First-principles data

r2SCAN+rVV10 run on Pt3GeBi5 in P31m finished: exfoliation energy per unit area = 52.8 meV Å⁻², energy per atom required to isolate a layer from the bulk = 219 meV atom⁻¹, monolayer DOS at E_F = 0.30 per eV per atom, vacuum level shift ΔE_vac across the layer = 0.61 eV, monolayer thickness excluding van der Waals radii = 3.59 Å
r2SCAN+rVV10 run on Fe2Nb5VSe20 in Pm finished: exfoliation energy per unit area = 24.0 meV Å⁻², energy per atom required to isolate a layer from the bulk = 63 meV atom⁻¹, monolayer DOS at E_F = 0.26 per eV per atom, vacuum level shift ΔE_vac across the layer = 0.07 eV, net magnetisation M of the isolated layer = 3.81 μB per formula unit
r2SCAN+rVV10 run on Ge2As2Se5 in P-3m1 finished: exfoliation energy per unit area = 20.3 meV Å⁻², energy per atom required to isolate a layer from the bulk = 29 meV atom⁻¹, monolayer ionization potential = 5.08 eV, electron affinity E_EA of the free-standing monolayer = 4.46 eV
r2SCAN+rVV10 run on Sr2IrAl in R3m finished: exfoliation energy per unit area = 41.3 meV Å⁻², energy per atom required to isolate a layer from the bulk = 163 meV atom⁻¹, monolayer DOS at E_F = 0.65 per eV per atom, work function of the layer = 2.64 eV, monolayer thickness excluding van der Waals radii = 4.09 Å
r2SCAN+rVV10 run on Bi2Te3 in Fmm2 finished: exfoliation energy per unit area = 16.8 meV Å⁻², energy per atom required to isolate a layer from the bulk = 55 meV atom⁻¹, E_exf (lower-energy stacking) = 18.5 meV Å⁻²
r2SCAN+rVV10 run on ZrTeS in R3m finished: exfoliation energy per unit area = 16.7 meV Å⁻², energy per atom required to isolate a layer from the bulk = 71 meV atom⁻¹, E_exf (lower-energy stacking) = 18.3 meV Å⁻²
r2SCAN+rVV10 run on La2PI2 in P-3m1 finished: exfoliation energy per unit area = 13.6 meV Å⁻², energy per atom required to isolate a layer from the bulk = 44 meV atom⁻¹, E_exf (lower-energy stacking) = 13.9 meV Å⁻², monolayer DOS at E_F = 0.36 per eV per atom, work function of the layer = 4.29 eV
r2SCAN+rVV10 run on BiGeTe3 in P2_1/m finished: exfoliation energy per unit area = 21.9 meV Å⁻², energy per atom required to isolate a layer from the bulk = 66 meV atom⁻¹, E_exf (lower-energy stacking) = 22.6 meV Å⁻², monolayer DOS at E_F = 0.34 per eV per atom, work function of the layer = 5.15 eV
r2SCAN+rVV10 run on MoO3 in P2_1/m finished: exfoliation energy per unit area = 25.0 meV Å⁻², energy per atom required to isolate a layer from the bulk = 45 meV atom⁻¹, monolayer ionization potential = 8.86 eV, electron affinity E_EA of the free-standing monolayer = 6.65 eV
r2SCAN+rVV10 run on NiTeSe4 in C2/m finished: exfoliation energy per unit area = 23.5 meV Å⁻², energy per atom required to isolate a layer from the bulk = 95 meV atom⁻¹, work function of the layer = 5.15 eV, monolayer thickness excluding van der Waals radii = 3.16 Å, basal spacing of the crystal = 5.63 Å
r2SCAN+rVV10 run on Na2SrP2S6·8H2O in C2/c finished: exfoliation energy per unit area = 33.4 meV Å⁻², energy per atom required to isolate a layer from the bulk = 68 meV atom⁻¹, exfoliation energy without layer relaxation = 48.6 meV Å⁻², monolayer ionization potential = 5.52 eV
r2SCAN+rVV10 run on Cu2MoS4 in P-42m finished: exfoliation energy per unit area = 18.0 meV Å⁻², energy per atom required to isolate a layer from the bulk = 74 meV atom⁻¹, E_exf (lower-energy stacking) = 19.6 meV Å⁻², monolayer ionization potential = 5.91 eV